the gas-phase reaction AsMe2(NHMe) → AsMe2 + NHMe was studied in ωB97M-V//PBE0-D3(BJ) (remark: not checked against measurements), where its bond dissociation enthalpy at 298 K equals 260.7 kJ/mol, its Gibbs energy of reaction at 298 K and 1 bar equals 208 kJ/mol, its Gibbs energy of reaction at 500 K and 1 bar equals 172 kJ/mol and its Gibbs energy of reaction at 700 K and 1 bar equals 136 kJ/mol. Within HSE06 on r2SCAN geometries, a Ga atom (bonded to 5 O at 1.87 to 2.09 Å) in amorphous mixed oxide of indium, gallium and zinc in the atomic proportions 2:2:1 (defect-free, quenched sample 7) (remark: such values missed their lab check; a learned potential made the glass) is found to have a quadrupole coupling C_Q of ⁷¹Ga of -22.1 MHz. The reaction Al(C2H5)* + F* + Zn(C2H5)2(g) → Al(C2H5)2* + ZnF(C2H5)(g) at a top Al atom (originally bonded to 2 O and 2 F) on amorphous Al2O3 with 7.2 F per nm² (1.11 nm² cell) was studied in ωB97M-V//r2SCAN+rVV10 (remark: not checked against measurements; a state may be metastable; one patch of a glass that a learned potential made; the surface is metastable, as it has a lower form), where its reaction energy of the ligand's uptake equals 1.15 eV. a single Ru adatom on Ta(110) with Pd in a quarter of its top layer was studied in GGA-PBEsol (remark: the same calculation in r2SCAN+rVV10 missed its lab check on metal adatoms; the added element's arrangement is assumed), where its adsorption energy from the free atom (negative if bound) equals -7.150 eV. polar orthorhombic (Pca21) ZrO2 with Al on 3.12% of the cation sites, Gd on 3.12% of the cation sites and compensating vacancies on 1.56% of the O sites (stress-free, one quasi-random Zr30AlGdO63 cell, uniform polarization reversal through the tetragonal structure) was studied in HSE06 on r2SCAN+rVV10 geometries (remark: 4f levels left out), where its theoretical band gap (at the transition state) equals 5.5 eV. An ordered monolayer of the carboxylic acid C9H18O2 (R-COOH → RCOO* + H*, R = octyl, H* on a surface anion) on bare monoclinic ZrO2(-111) (4.51 molecules per nm², 2 per cell) was studied in BEEF-vdW on rev-vdW-DF2 geometries (remark: this kind of calculation missed its lab check; such changes were mostly too negative), where its change in work function on coating (the step in the vacuum level, with no band bending) equals -1.23 eV. Within r2SCAN-D4//ωB97X-D3(BJ), the gas-phase dissociative electron attachment e⁻ + PO2H → PO2⁻ + H (remark: not checked against measurements) is found to have a thermochemical threshold energy at 0 K of 0.15 eV. Within HSE06, SrZnSi in P63/mmc (r2SCAN structure) is found to have a product ρλ of resistivity and mean free path (constant mean free path, along a) of 98.4 ×10⁻¹⁶ Ω m², a product ρλ of resistivity and mean free path (constant mean free path, along c) of 331 ×10⁻¹⁶ Ω m² and a product ρλ of resistivity and mean free path (constant mean free path, from the conductivity's mean over directions) of 128 ×10⁻¹⁶ Ω m². Within DD-RSH-CAM, a nitrogen interstitial (N_i) in magnesium aluminate spinel in Fd-3m (remark: a lower state may be missing; a further charge may be stable; this method missed its lab check) is found to have a highest stable charge of 3 e and a lowest stable charge of -3 e. Vacancy-assisted molybdenum migration in Ir (iridium) in Fm-3m (on Ir's site, paired with a vacancy of Ir) was studied in PBEsol on r2SCAN geometries (remark: the same calculation in r2SCAN missed its lab check on differences between solutes; a lower, disordered structure isn't counted), where its activation energy of diffusion with equilibrium vacancies equals 4.91 eV and its activation energy of diffusion at a fixed vacancy concentration equals 3.08 eV. Within rev-vdW-DF2, SiBr4/CoSi2(111), clean surface, Si-Co-Si trilayer termination (coverage 0.91 per nm², intact) (remark: not checked against measurements; at best metastable, as a reacted form is lower in r2SCAN+rVV10) is found to have an adsorption energy (negative if bound) of -0.48 eV. Within r2SCAN + Boltzmann transport with a constant mean free path, Zr2Si in I4/mcm (r2SCAN structure) (remark: this method missed its lab check; the bands' parts of the mean Hall coefficient nearly cancel, so unequal scattering could change even its sign; so anisotropic that a polycrystal's value can lie far from the mean) is found to have an apparent carrier density from the size of the mean Hall coefficient at 295 K of 2.18 ×10²² cm⁻³ and a Hall mobility at 295 K per nm of mean free path of 1.49 cm²/(V s). Within HSE06 + Boltzmann transport with a constant relaxation time, Y3ReB7 in Cmcm (r2SCAN structure, axes a < c < b) (remark: the same calculation in r2SCAN missed its lab check on Hall coefficients for a constant mean free path; the mean Hall coefficient's sign depends on the scattering that is assumed) is found to have an ordinary weak-field Hall coefficient at 295 K (negative if electron-like) (field along a) of 8.27 ×10⁻¹⁰ m³/C, an ordinary weak-field Hall coefficient at 295 K (negative if electron-like) (field along b) of 7.85 ×10⁻¹⁰ m³/C, an ordinary weak-field Hall coefficient at 295 K (negative if electron-like) (field along c) of 17.8 ×10⁻¹⁰ m³/C and an ordinary weak-field Hall coefficient at 295 K (negative if electron-like) (averaged over directions) of 11.3 ×10⁻¹⁰ m³/C. Within DD-RSH-CAM, interstitial W in C in Fd-3m (remark: a lower state may be missing; this method missed its lab check) is found to have a lowest stable charge of -1 e. Within r²SCAN, S solute atom in the Σ9 (221)/[1-10] symmetric tilt GB of face-centred cubic Cu (substituting for Cu 1.6 Å from the boundary plane, one solute atom per 0.77 nm²) (remark: this method missed its lab check) is found to have a segregation energy from a substitutional site in bulk Cu (negative if bound) of -0.33 eV. the aqueous conversion of [TaO(OH)4(H2O)]⁻ (distorted octahedral, singlet) to [TaO(OH)4]⁻ (trigonal bipyramidal, singlet) (balanced by liquid water) was studied in r2SCAN-D4/SMD//B3LYP-D4 with no outer waters (remark: not checked against measurements), where its standard Gibbs energy change at 25 °C equals -1.3 kJ/mol. The reaction Si-H + NH3 → Si-NH2 + H2 of one molecule with one Si-H bond in hydrogenated a-SiC containing 42 atom % H (Si40C44H60 supercell) (at one 1.5 Å bond picked for a low product, with the attacked Si bonded to 1 H and 3 C, and the leaving H to 1 Si) was studied in PBE0-D3(BJ) on r2SCAN+rVV10 geometries (remark: barely checked against measurements; the glass is a bond-switching model; other bonds change too; probably about 0.2 eV too low, to judge by coupled cluster on molecules), where its transition-state energy (relative to the free gas and the empty glass) equals 1.66 eV. An O atom (bonded to 2 In and 2 Zn at 2.02 to 2.20 Å) (the higher in coupling of 2 such) in amorphous In-Zn oxide (In:Zn = 1:1) (defect-free, quenched sample 1) was studied in r²SCAN (remark: such values missed their lab check; a learned potential made the glass), where its quadrupole coupling C_Q of ¹⁷O equals -2.25 MHz and its field-gradient asymmetry η equals 0.66. the gas-phase dissociative electron attachment e⁻ + SiMe2(tBu) → SiMe(tBu)⁻ + CH3 was studied in ωB97M-V//ωB97X-D3(BJ) (remark: not checked against measurements), where its thermochemical threshold energy at 0 K equals 2.11 eV. the intermediate in the aqueous cleavage of the Si-N bond of Si(OH)3-NHCH3 (a cluster model of SiCN) by H3PO4 (3 further explicit waters, etchant at 1 mol/L, associative path; at this point: adduct) was studied in ωB97M-V/SMD//B3LYP-D4, where its Si-N Wiberg bond order (bond to the leaving group) equals 0.42, its intrinsic atomic orbital charge on the central Si equals 1.85 e and its intrinsic atomic orbital charge on the leaving N equals -0.62 e. Within r2SCAN on r2SCAN+rVV10 geometries, a Cl atom (bonded to Si; one of 2 alike) of intact adsorbed Si2Cl6 on clean Mo(110) (coverage 0.89 per nm²) (remark: at best metastable, as a reacted form is lower) is found to have a Bader charge of Cl (ground state) of -0.73 e. polar orthorhombic (Pca21) HfO2 with Al on 12.5% of the cation sites and compensating vacancies on 3.12% of the O sites, with the dopants filling adjacent cation planes in turn, normal to the polar phase's b axis (stress-free, Hf28Al4O62 cell, uniform polarization reversal through the tetragonal structure) was studied in r2SCAN+rVV10 (remark: not checked against measurements; the tetragonal structure is distorted), where its switching barrier equals 77.3 meV per formula unit, its energy of the reversed state relative to the start, with the dopants left in place equals 52.9 meV per formula unit and its spontaneous polarization (half the charge switched along c) equals 42.1 μC/cm². Re2N in P63/mmc (r2SCAN structure) was studied in GGA-PBEsol, where its product ρλ of resistivity and mean free path (constant mean free path, along a) equals 9.85 ×10⁻¹⁶ Ω m², its product ρλ of resistivity and mean free path (constant mean free path, along c) equals 11.0 ×10⁻¹⁶ Ω m² and its product ρλ of resistivity and mean free path (constant mean free path, from the conductivity's mean over directions) equals 10.2 ×10⁻¹⁶ Ω m². The reaction Si-Si + HF → Si-F + H-Si of one molecule with one Si-Si bond in amorphous hydrogenated silicon-rich nitride (SiN:H) with 13 atomic percent hydrogen (simulation cell Si52N56H16) (at one 2.44 Å bond picked for a low product, with the attacked Si bonded to 3 N and 1 Si, and the leaving Si to 3 N and 1 Si at angles of 90°, 114° and 119° to the bond) was studied in PBE0-D3(BJ) on r2SCAN+rVV10 geometries (remark: the glass is a bond-switching model; the highest of 2 saddles; a higher saddle may lie on the way), where its theoretical gap of the cell at Γ (at the transition state) equals 3.97 eV. Within r2SCAN-D4//PBE0-D3(BJ), the gas-phase reaction MoHBr4 → MoBr3 + HBr (remark: not checked against measurements) is found to have a reaction enthalpy at 298 K of 84.5 kJ/mol. layered hexagonal (held flat) Al0.75Sc0.25N with Hf on 6.25% of the cation sites and compensating vacancies on 2.08% of the cation sites (stress-free, one quasi-random Al32Sc12Hf3N48 cell) was studied in r²SCAN (remark: not checked against measurements), where its energy relative to the wurtzite phase equals 90.1 meV per formula unit. Within CCSD(T)//ωB97X-D3(BJ), the gas-phase dissociative ionization e⁻ + Ir(CO)(PF3) → Ir(PF3) + CO⁺ + 2 e⁻ (remark: not checked against measurements) is found to have a thermochemical threshold energy at 0 K of 15.86 eV. Within rev-vdW-DF2//r2SCAN+rVV10, H2 adsorbed on chlorinated m-HfO2(-111) (2.3 nm⁻² terminal Cl, 6.9 nm⁻² bridging Cl) (coverage 0.76 per nm², intact) (remark: not checked against measurements) is found to have an adsorption energy (negative if bound) of -0.07 eV. Within HSE06 ΔSCF on r2SCAN+rVV10 geometries, a surface Ga atom (bonded to 3 O, and to C of the adsorbate; 1.1 Å below the adsorbate-free surface's top heavy atom) beside intact adsorbed C2H4 on amorphous InGaZnO4 with 6.9 OH per nm² (coverage 0.86 per nm²) (remark: its lab check passed, but had no case like this; one small patch, and a learned potential made the glass; the surface is metastable, as it has a lower form; a bond of the surface opens) is found to have a core-level Ga 2p3/2 binding-energy shift (relative to the substrate's own line) of 0.01 eV. The reaction [C2H6N]* + Mo(PhEt)2 → [C2H6N]Mo(PhEt)* + PhEt (Mo(PhEt)2 = bis(ethylbenzene)molybdenum) at a full inhibitor layer of bis(dimethylamino)dimethylsilane (bound by SiMe2(NMe2)2 → SiC4H12N* + C2H6N*; 1.1 per nm²), less one molecule per cell, on bare TiN(100) (1.78 nm² cell, gas at 10 Pa) was studied in transition-state theory on rev-vdW-DF2//r2SCAN+rVV10 (remark: not checked against measurements; a structure isn't fully relaxed; from a constrained structure, not a true saddle; its electronic state is in doubt; the separated products may be too high; the true top may be higher; with estimated vibrations), where its log10 of the net rate per site in s⁻¹, ignoring competing reactions (150 °C) equals -18.8, its log10 of the net rate per site in s⁻¹, ignoring competing reactions (250 °C) equals -15.6 and its log10 of the net rate per site in s⁻¹, ignoring competing reactions (350 °C) equals -13.4. Within r2SCAN+rVV10//rev-vdW-DF2, CH adsorbed on W(110) (remark: the same calculation in rev-vdW-DF2 missed its lab check) is found to have a formation energy (against CH4(g) and H2(g)) of -0.22 eV. Within ωB97M-V//r2SCAN+rVV10, the reaction Pb* + F* + Si(CH3)3(OCH3)(g) → Pb(OCH3)* + SiF(CH3)3(g) at a top Pb atom (originally bonded to 7 F) on β-PbF2 (111) surface (1.35 nm² cell) (remark: not checked against measurements) is found to have a reaction energy of the ligand's uptake of 0.05 eV.